Computed values

rhombohedral Ba3NiRhO6 (R-3c, #167) / PBE+U / formation energy: -2.26 eV/atom
tetragonal AlNbO4 (aluminum niobate) (I41/a, #88) / DFT-PBE / volume: 9.9 Å³/atom
orthorhombic CaTlVO4 (P212121, #19) / PBE+U / lattice constant a: 5.842 Å / lattice constant b: 7.718 Å / lattice constant c: 10.15 Å
tetragonal PbHfO3 (lead hafnate) (P4mm, #99) / DFT-PBE / density: 9.924 g/cm³ / mean distance to the nearest neighbour: 2.155 Å / lattice constant a: 4.146 Å / lattice constant c: 4.221 Å / shortest distance from Pb to another atom: 2.603 Å
rhombohedral Ni3Au3Sn2 (R-3m, #166), +1% biaxial strain parallel to (10-10) / DFT-r2SCAN / theoretical band gap: 0.00 eV
trigonal WVS3Se (P3m1, #156), uniaxially strained by +3% along [11-20], zero transverse strain / HSE03 / largest spin moment on one atom: 1.033 μB
monoclinic ZrGeSiN4 (Cm, #8) / PET-OMat-S+D3(BJ) (machine-learned potential) / volume: 11.0 Å³/atom
tetragonal KSrHfBiO6 (P4/nmm, #129) / DFT-PBEsol (remark: doubtful) / density of states within about 0.4 eV of the Fermi level: 0.092 states/eV per atom